Simulation summary

crystal  symmetry  functional  remark  magnetic moment [μB per atom]
clinopyroxene CaNiGe2O6  -  r²SCAN+U  -  0.00
(PHICl)(PHI2)  P1  r²SCAN+D4  -  0.00
Mn3HF5  Pmn21  r2SCAN  the magnetic order is undecided  0.00
Rb2YIO6  Fm-3m  PBE  -  0.00
MoSiN2  I-42d  r²SCANh  -  0.00
BiMnS2Br  C2/m  r²SCAN+rVV10  -  0.00
CsTlFe2Se4  Cm  r²SCAN+rVV10  -  0.00
CaMg6Pt3  P-6m2  r2SCAN  -  0.00
Mg2H3(BH4)  C2  r2SCAN  -  0.00
WRuB  Cmcm  r2SCAN  -  0.00
lithium sulphide  P63/mmc  HSE06  -  0.00
YNi3Fe4O12  Im-3  r2SCAN  the magnetic order is undecided  0.65
HoIr2Si2  I4/mmm  PBE  4f moments left out  0.00
Ti2SeBr4  Imm2  r²SCAN+U+rVV10  -  0.00
Pb2MnSiO6  C2/c  r²SCAN+U  -  0.30
Ba2NiTcO6  Fm-3m  r²SCAN+U  -  0.30